Within LAK on r²SCAN geometries, an In atom (neighbours O at 2.10, 2.15, 2.18, 2.26 and 2.30 Å; H at 1.86 Å; nearest metal Ga at 3.00 Å; 1.86 Å from the defect) at interstitial H (charge -1; as H on metal; nearest metals In at 1.9 Å, In at 2.1 Å, Ga at 3.1 Å, Ga at 3.1 Å and Zn at 3.4 Å) in low-density a-InGaZnO4 model with ρ = 5.24 g·cm⁻³ (remark: such values missed their lab check, which had only other elements; a learned potential made the glass; usually not the lowest form at this charge) is found to have a QCC C_Q for In-115 of 232 MHz and an electric field gradient asymmetry parameter of 0.15.